Computed values

Calculations on In6NSb3As2 [No. 8] with HSE06 yield a calculated band-gap energy of 0.0 eV.
Calculations on a (010) slab of Na3Sr2CaSb2Bi [No. 38] (7.0 Å thick film) with HISS yield a calculated band-gap energy of 0.8 eV.
Calculations on Se2Te [No. 5] with LDA (remark: doubtful: the gap is so narrow that the bands may be crossed or inverted) yield a calculated band-gap energy of 0.1 eV.
Calculations on a (001) film of ZrS2 (about 13 Å thick, with O for the outermost S) with HISS+SOC yield a calculated band-gap energy of 1.7 eV.
Calculations on a film with its surfaces parallel to the (100) planes of Pd8Au3 intermetallic (around 8 Å thick, {510} surface in the parent cubic setting, substitutional Pt on the outermost Pd sites) with PBEsol yield a calculated band-gap energy of 0.0 eV.
Calculations on a (10-10) slab of Zr6CN2 [No. 162] (14.7 Å thick film) with SOGGA yield a calculated band-gap energy of 0.0 eV.
Calculations on a (11-20) slab of platinum nickel silicide (PtNi2Si3) [No. 160] (3.7 Å thick film) with HSE12 yield a calculated band-gap energy of 0.0 eV.
Calculations on a (010) slab of Ti3VC2N2 [No. 12] (7.5 Å thick film) with r2SCAN+D3(BJ) yield a calculated band-gap energy of 0.0 eV.
With AM05, we obtain for a (001) slab of NiCu intermetallic [No. 141] (15.7 Å thick film) a calculated band-gap energy of 0.0 eV.
Calculations on a nanosheet of MnSeTe [No. 156] (thickness of 2 layers) with HSE06 yield a calculated band-gap energy of 0.0 eV.
Calculations on nickel tin antimonide (NiSnSb) [No. 166] with HSE06 yield a calculated band-gap energy of 0.0 eV.
With HSE06, we obtain for a (11-20) slab of BaCdOS [No. 186] (4.2 Å thick film) a calculated band-gap energy of 3.4 eV.